Computed values

With r2SCAN meta-GGA, we obtain for Ni3In2Bi in P6/mmm, no. 191 a ρ_calc of 9.64 g/cm^3, an E_hull (compound itself excluded from the hull) of 75 meV/atom, a cohesive energy of 3.58 eV atom⁻¹ and an electronic DOS g(EF) of 0.67 per eV per atom.
Calculations on LiCa2CuSb4 in I-4m2, no. 119 with r2SCAN+rVV10 yield a calculated Eg of 0.00 eV.
With r2SCAN meta-GGA, we obtain for AlZrF7 in Cmme, no. 67 a volume of 11.4 Å³/atom.
Calculations on FrRb2GeF7 in P4/mbm, no. 127 (element: Rb) with r2SCAN, harmonic yield a min ω_opt(Γ) (r2SCAN, < 0 if imaginary) of 41 cm-1, a r2SCAN maximum zone-center phonon frequency without the nonanalytic correction of 615 cm-1, a minimum r2SCAN phonon frequency at cell-doubling zone-boundary points (negative if imaginary) of 22 cm-1, a most negative vibrational frequency with the r2SCAN meta-GGA (0 if all frequencies are real) of 0 cm-1, a highest phonon frequency calculated with r2SCAN of 631 cm-1 and a phonon DOS centroid (r2SCAN) of 227 cm-1.
Calculations on Li2BaAg2Bi2 in R-3m with r2SCAN+rVV10 yield a magnetic moment of 0.00 Bohr magnetons per atom.
With r2SCAN+rVV10, we obtain for Hf3Ta3CoTe2 in P-62m a volume of 18.8 Å³/atom.
With DD-r2SCANH with spin-orbit coupling, we obtain for BiGaO3 in R3c, no. 161 a bandgap difference (lowest direct − fundamental, DD-r2SCANH) of 0.18 eV.
With GGA-PBEsol, we obtain for Zr3V2Si3 in P63/mcm a volume of 16.1 Å³/atom.
Calculations on RhH2 in Fm-3m with isotropic Eliashberg theory in PBEsol yield a superconducting critical temperature Tc from the isotropic Eliashberg equations of 0.0 K.
With r2SCAN meta-GGA, we obtain for Na3AlF6 in P2_1/c, no. 14 a magnetic moment of 0.00 Bohr magnetons per atom.
With r2SCAN meta-GGA, we obtain for CaGa2P2 in P6_3/mmc, no. 194 a high-frequency dielectric constant of 10.39.
Calculations on SnAs in Pm-3m, no. 221 with r2SCAN+rVV10 yield a volume of 22.3 Å³/atom.